amorphous InGaZnO4 of low density (5.24 g/cm³), Ga atom (bonded to 4 O; 3.84 Å from the defect) at interstitial H (charge -1; as a hydroxyl; nearest metals Zn at 2.5 Å, In at 2.7 Å, In at 2.7 Å, Zn at 3.1 Å and In at 3.3 Å) | DFT-r2SCAN (remark: not checked against measurements; a learned potential made the glass; it may ionize in a larger cell; metals trap two of the electrons, and in HSE06 such forms are almost never as stable as charge +1; includes a lasting rearrangement of the glass; without the cell's charged background, about 0.2 eV higher per unit of positive charge; with the core hole its sign may differ) | initial-state chemical shift of the Ga 1s binding energy from its mean in the defect-free film -0.21 eV | initial-state ΔBE(Ga 1s) vs. the same atom without the defect -0.11 eV